MgCoFe₂B in P4/mmm | r2SCAN | volume 12.0 Å³ per atom